Computed values

Crystal & System & Method & Remark & Result \\
\hline
amorphous SiO2 on amorphous InGaZnO4 & In atom (bonded to 5 O at 1.98 to 2.42 Å; 4.8 Å from the defect's centre; 0.6 Å into the amorphous SiO2 from the interface) at an O vacancy with added S (charge +6; 2.8 Å into the amorphous InGaZnO4 from the interface) in a stack & PBEsol ΔSCF on HSE06 geometries & atoms' shifts narrowly missed their lab check; one small model of the interface; includes a wider rearrangement of the stack; an unsure alignment; atoms move off their sites; the passivant doesn't stay bonded at the defect & core-level In 3d binding-energy shift (relative to the same atom without the defect) 1.14 eV; initial-state part of the In 3d shift (relative to the same atom without the defect) 1.10 eV; final-state (screening) part of the In 3d shift (relative to the same atom without the defect) 0.04 eV \\
amorphous phase of In-Ga-Zn-O with 3:1:1 cation stoichiometry & In atom (neighbours O at 2.06, 2.13, 2.13, 2.14 and 2.23 Å; nearest metal In at 3.14 Å; 2.22 Å from the defect) at an O vacancy (charge +2; the missing O was bonded to 2 In and 1 Ga; nearest metals Ga at 2.1 Å, In at 2.2 Å, In at 2.3 Å, In at 3.1 Å and Zn at 3.4 Å) & r2SCAN ΔSCF & not checked against measurements; a learned potential made the glass; without the cell's charged background, about 0.2 eV higher per unit of positive charge & core-level In 3d binding-energy shift (relative to its element's mean in the defect-free film) 0.21 eV \\
amorphous In-Ga oxide (In:Ga = 1:1) & nearest metal to an H on metal at an O vacancy holding one H (charge +1) & HSE06 ΔSCF on r2SCAN geometries & not checked against measurements; a learned potential made the glass; without the cell's charged background, about 0.2 eV higher per unit of positive charge; some sites aren't minima in HSE06; some sites include a lasting rearrangement of the glass & core-level In 3d binding-energy shift (relative to its element's mean in the defect-free film, mean over 7 sites where that is In) 0.23 eV; core-level In 3d binding-energy shift (relative to its element's mean in the defect-free film, lowest of 7 sites where that is In) -0.20 eV; core-level In 3d binding-energy shift (relative to its element's mean in the defect-free film, highest of 7 sites where that is In) 0.56 eV; core-level In 3d binding-energy shift (relative to its element's mean in the defect-free film, mean over the 3 sites where it's bonded to 4 O and 1 H) 0.34 eV; core-level In 3d binding-energy shift (relative to its element's mean in the defect-free film, mean over the 3 sites where it's bonded to 5 O and 1 H) 0.06 eV \\
non-crystalline In-Zn oxide of metal composition In:Zn = 2:1 & In atom (neighbours O at 2.05, 2.11, 2.12, 2.20 and 2.33 Å; nearest metal Zn at 3.03 Å; 2.74 Å from the defect) at interstitial H (charge +1; as a hydroxyl; nearest metals In at 2.6 Å, In at 2.6 Å, In at 2.7 Å, Zn at 2.8 Å and Zn at 2.9 Å) & r2SCAN ΔSCF & not checked against measurements; a learned potential made the glass; without the cell's charged background, about 0.2 eV higher per unit of positive charge & core-level In 3d binding-energy shift (relative to its element's mean in the defect-free film) 0.33 eV \\
amorphous In-Zn oxide (In:Zn = 5:1) & In atom (with a share of the trapped electrons; neighbours O at 2.20, 2.24, 2.25 and 2.26 Å; nearest metal In at 2.98 Å; 2.81 Å from the defect) at interstitial H (charge -1; as a hydroxyl; nearest metals Zn at 2.5 Å, Zn at 2.7 Å, In at 2.8 Å, In at 2.8 Å and In at 2.9 Å) & HSE06 ΔSCF on r2SCAN geometries & not checked against measurements; a learned potential made the glass; it may ionize in a larger cell; metals trap two of the electrons, and in HSE06 such forms are almost never as stable as charge +1; without the cell's charged background, about 0.2 eV higher per unit of positive charge & core-level In 3d binding-energy shift (relative to its element's mean in the defect-free film) 0.03 eV \\
amorphous phase of In-Ga-Zn-O with 2:3:1 cation stoichiometry & In atom (with a share of the trapped electrons; neighbours O at 2.16, 2.19 and 2.28 Å; nearest metal In at 2.95 Å; 2.47 Å from the defect) at interstitial H (charge -1; as a hydroxyl; nearest metals Zn at 2.4 Å, In at 2.5 Å, In at 2.5 Å, Ga at 2.7 Å and Ga at 2.7 Å) & LAK ΔSCF on r2SCAN geometries & not checked against measurements; a learned potential made the glass; metals trap two of the electrons, and in HSE06 such forms are almost never as stable as charge +1; without the cell's charged background, about 0.2 eV higher per unit of positive charge & core-level In 3d binding-energy shift (relative to its element's mean in the defect-free film) -0.32 eV \\
amorphous phase of In-Ga-Zn-O with 4:2:3 cation stoichiometry & metal atom (of those within 4 Å) whose 1s level changes most at an O vacancy (charge +2) & HSE06 ΔSCF on r2SCAN geometries & not checked against measurements; a learned potential made the glass; without the cell's charged background, about 0.2 eV higher per unit of positive charge; some sites include a lasting rearrangement of the glass & core-level In 3d binding-energy shift (relative to its element's mean in the defect-free film, mean over 11 sites where that is In) 0.55 eV; core-level In 3d binding-energy shift (relative to its element's mean in the defect-free film, lowest of 11 sites where that is In) -0.07 eV; core-level In 3d binding-energy shift (relative to its element's mean in the defect-free film, highest of 11 sites where that is In) 0.78 eV; core-level In 3d binding-energy shift (relative to its element's mean in the defect-free film, mean over the 4 sites where it's bonded to 4 O) 0.72 eV; core-level In 3d binding-energy shift (relative to its element's mean in the defect-free film, mean over the 7 sites where it's bonded to 5 O) 0.45 eV \\
amorphous In-Ga-Zn oxide (In:Ga:Zn = 10:1:1) & In atom (neighbours O at 2.05, 2.09, 2.14, 2.18, 2.23 and 2.26 Å; nearest metal In at 3.06 Å; 2.78 Å from the defect) at interstitial H (charge +1; as a hydroxyl; nearest metals Zn at 2.5 Å, In at 2.7 Å, In at 2.8 Å, In at 2.8 Å and In at 3.4 Å) & r2SCAN ΔSCF & not checked against measurements; a learned potential made the glass; without the cell's charged background, about 0.2 eV higher per unit of positive charge & core-level In 3d binding-energy shift (relative to its element's mean in the defect-free film) -0.34 eV \\
a-InGaZnO$_{4}$ & In atom (with a share of the trapped electrons; neighbours O at 2.07, 2.22 and 2.28 Å; nearest metal Zn at 3.05 Å; 2.08 Å from the defect) at an O vacancy holding one H (charge -1; as H on metal; the missing O was bonded to 3 In and 1 Zn; nearest metals In at 2.1 Å, In at 2.1 Å, In at 2.4 Å, Zn at 2.4 Å and Zn at 3.0 Å) & HSE06 ΔSCF on r2SCAN geometries & not checked against measurements; a learned potential made the glass; it may ionize in a larger cell; metals trap two of the electrons, and in HSE06 such forms are almost never as stable as charge +1; without the cell's charged background, about 0.2 eV higher per unit of positive charge & core-level In 3d binding-energy shift (relative to its element's mean in the defect-free film) -1.25 eV \\
Al2O3 on cation-terminated In0.5Ga0.5As(001) & In atom (bonded to 2 O at 2.14 to 2.21 Å and 2 As at 2.57 to 2.61 Å; 3.1 Å from the defect's centre; 0.6 Å into the In0.5Ga0.5As from the interface) at an O vacancy (charge 0; at the interface) in a stack & r2SCAN ΔSCF on HSE06 geometries & atoms' shifts narrowly missed their lab check; one small model of the interface; the alloy is an ordered stand-in; includes a wider rearrangement of the stack; its carriers may lie in a trap of the stack's own; atoms move off their sites & core-level In 3d binding-energy shift (relative to the same atom without the defect) 0.24 eV \\
non-crystalline In-Zn oxide of metal composition In:Zn = 1:3 & In atom (with a share of the trapped electrons; neighbours O at 2.12, 2.17, 2.19 and 2.29 Å; nearest metal In at 2.88 Å; 2.2 Å from the defect) at an O vacancy holding one H (charge -1; as H on metal; the missing O was bonded to 2 In and 1 Zn; nearest metals Zn at 1.9 Å, In at 2.1 Å, In at 2.2 Å, Zn at 2.6 Å and Zn at 2.9 Å) & LAK ΔSCF on r2SCAN geometries & not checked against measurements; a learned potential made the glass; it may ionize in a larger cell; metals trap two of the electrons, and in HSE06 such forms are almost never as stable as charge +1; without the cell's charged background, about 0.2 eV higher per unit of positive charge & core-level In 3d binding-energy shift (relative to its element's mean in the defect-free film) -0.67 eV \\
Al$_{2}$O$_{3}$ on InGaZnO$_{4}$ (both amorphous) & In atom (bonded to 5 O at 2.08 to 2.26 Å; 5.6 Å from the defect's centre; 1.1 Å into the amorphous InGaZnO4 from the interface) at an O vacancy with added H (charge +3; 0.4 Å into the amorphous InGaZnO4 from the interface) in a stack & HSE06 ΔSCF & atoms' shifts narrowly missed their lab check; one small model of the interface; includes a wider rearrangement of the stack; an unsure alignment; atoms move off their sites; the passivant doesn't stay bonded at the defect & core-level In 3d binding-energy shift (relative to the same atom without the defect) 0.82 eV \\